DFT results

formula	space group	method	remark	result
Y3OsO7	Cmcm	r²SCAN	-	largest atom-resolved magnetic moment 1.37 μB; Js 0.00 T; lowest energy among non-FM spin configurations, referenced to FM -43 meV per magnetic atom
PtAl7F24	C2/m, #12	r2SCAN0	the magnetic order is undecided	largest atom-resolved magnetic moment 0.58 μB; Js 0.03 T; lowest energy among non-FM spin configurations, referenced to FM 0.0 meV per magnetic atom
V2Tc2CoSi	P-3m1, #164	r²SCAN	-	modulus of rigidity (G) 130 GPa; Young's modulus of elasticity 331 GPa
ThSiSe (001)	I4/mmm, #139	r²SCAN	on (001), nearest to Se and Th	dissociative adsorption barrier of gas-phase H2 (r2SCAN) 2.13 eV; r²SCAN transition state energy for dissociative chemisorption of H2 2.13 eV; energy of dissociatively adsorbed H2 with adjacent fragments, using the r²SCAN functional 2.04 eV
Tl2MgSiO4	Pc, #7	r²SCAN	-	density 7.07 g/cm3; energy above the lowest-energy combination of other phases 32 meV/atom; atomization energy per atom 4.92 eV per atom
Hg3Sc7N6	P-3m1, #164	r²SCAN	-	density 7.42 g/cm3; energy above the lowest-energy combination of other phases 17 meV/atom; atomization energy per atom 5.33 eV per atom; density of states at the Fermi level 0.28 per eV per atom
Mo2ReIr3	Pmma, #51	r²SCAN	-	magnetization M 0.0 μB/atom
HfSb2	I4/mcm	r2SCAN+rVV10	-	modulus of rigidity (G) 53 GPa; Young's modulus of elasticity 135 GPa